Computed values

r2SCAN+rVV10 gives a free-standing (100) film of 8 cation layers cut from tetragonal (P42/nmc) HfO2 (indexed on a 3.6 × 3.6 × 5.2 Å cell, with 3 NH3 taken up on each face per 37 Å² cell) (remark: not checked against measurements; some molecules are loosely bound and turn easily; sensitive to the arrangement of H) a relaxation of the metal-layer spacing d_7,8 compared with the bulk crystal (first layer on the side with the higher vacuum energy level) of -15.7 %. ωB97M-V//ωB97X-D3(BJ) gives the separation of gas-phase Ge(NH2) into neutral Ge and NH2 fragments (remark: not checked against measurements; an atom's spin-orbit lowering may be too small) a BDE(0 K) of 3.63 eV. r2SCAN + Boltzmann transport predicts that Ag2CaGe2 [I4/mmm] (remark: this method missed its lab check) has a phonon-limited electron mean free path at 295 K along the a axis, calculated as ρλ divided by the phonon-limited resistivity of 13.3 nm, a c-axis electron mean free path at 295 K, ρλ/ρ_ph of 14.3 nm, an a-axis electron mean free path at 295 K (current-weighted average) of 14.1 nm and a current-weighted electron mean free path along the c axis at 295 K of 14.4 nm. ωB97M-V//ωB97X-D3(BJ) predicts that OH⁺ formation by elimination of neutral Pb(OH)3 from gas-phase Pb(OH)4⁺ (remark: not checked against measurements) has an E_diss at 0 K of 5.17 eV.